Simulation summary

| Formula | Case | Method | Remark | ⁹¹Zr nuclear quadrupole coupling constant (NQCC) [MHz] |
|---|---|---|---|---|
| baddeleyite (zirconium dioxide) | oxygen divacancy, charge -1, spin 1/2, on the O site with 4 Zr at a mean 2.21 Å and the O site with 4 Zr at a mean 2.21 Å, about Ci symmetry, nucleus: Zr with 6 O at 2.05 to 2.26 Å, 3.46 Å from the atom with the most spin, mean of 2 alike | DD-PBE0 on HSE06 geometries | not checked against measurements | -37.5 |